Simulation summary

When a Si atom (in Cl3H2HfO3Si; bonded to O and 3 Cl) of the adsorbed product of the step Hf-O-H* + SiCl4 → Hf-O-SiCl3* + HCl (earlier: HfCl4 binds at O-H and loses Cl as HCl, then H2O replaces the grafted group's Cl with OH, releasing HCl (three times)) on α-cristobalite SiO2(101) surface with 4.9 single silanol groups per nm² (coverage 0.61 per nm²) is calculated with r2SCAN on r2SCAN+rVV10 geometries (remark: the product may have lower forms), the ground-state partial charge on Si from Bader analysis is 2.99 e, the Bader atomic charge q(Si) in the core-hole final state, hole charge counted is 2.66 e and the adsorbate's uptake of Bader electrons in response to core ionisation (overstates the charge transfer) is 0.09.
We ran r2SCAN on fluorine at the carbon position complexed with a silicon vacancy (FC–VSi) in 4H-carborundum (4H polytype, charge -1, on the Si site with 4 C at 1.88 to 1.89 Å and the C site with 4 Si at 1.88 to 1.90 Å) and found that its atoms-in-molecules (AIM) charge of one silicon atom 3.3 Å from the defect's center is 2.74 e, its C Bader charge (mean of 2 atoms, 3.8 Å from defect centre) is -2.73 e, its atoms-in-molecules (AIM) charge of one silicon atom 3.9 Å from the defect's center is 2.74 e and its Si Bader charge (mean of 2 atoms, 4.0 Å from defect centre) is 2.75 e.
When a Si atom (bonded to 2 H and 2 Cl, and to O of the surface) of intact adsorbed SiH2Cl2 on bare (100) face of MgO (coverage 0.71 per nm²) is calculated with r2SCAN on r2SCAN+rVV10 geometries (remark: a bond of the surface opens), the ground-state partial charge on Si from Bader analysis is 2.79 e, the Bader atomic charge q(Si) in the core-hole final state, hole charge counted is 2.17 e and the adsorbate's uptake of Bader electrons in response to core ionisation (overstates the charge transfer) is 0.30.
We ran r2SCAN on r2SCAN+rVV10 geometries on a surface Si atom (bonded to H and 2 Si, and to C of the adsorbate; 0.1 Å above the adsorbate-free surface's top heavy atom) beside reacted GaMe3 (split into C2H6Ga (on Si) and CH3 (on Si)) on H-terminated Si(100)-(2×1) (one H per dimer atom) (coverage 0.85 per nm²) (remark: other products may be lower) and found that its ground-state partial charge on Si from Bader analysis is 1.35 e and its Bader atomic charge q(Si) in the core-hole final state, hole charge counted is 0.07 e.